Computed values

r2SCAN+rVV10 predicts that antiperovskite Sr3SnO [Pm-3m] has an average frequency weighted by the Sr partial VDOS of 113 cm^-1, an average frequency weighted by the Sn partial VDOS of 90 cm^-1 and an average frequency weighted by the O partial VDOS of 297 cm^-1.
DFT (r2SCAN) gives tetragonal Yb(NH2)2 [I41/amd] a total magnetic moment per atom of 0.0 μB per atom.